DFT results

Calculations on an O vacancy (charge +1; the missing O was bonded to 1 Ga and 2 Zn; nearest metals Zn at 1.8 Å, Zn at 2.6 Å, Ga at 3.5 Å, Zn at 3.6 Å and Zn at 3.6 Å) in amorphous InGaZnO4 with LAK on r2SCAN geometries (remark: not checked against measurements; a learned potential made the glass; it may ionize in a larger cell; this form is never the stable one in HSE06) yield an RMS field spread σB of the whole In, Ga and H EPR hyperfine pattern about its center of gravity of 6.2 mT, a square root of the second central moment of the full EPR spectrum due to In, Ga and H hyperfine interactions without the nucleus contributing most of 5.1 mT and a spin PR (fraction of the ~170-atom supercell) of 0.031.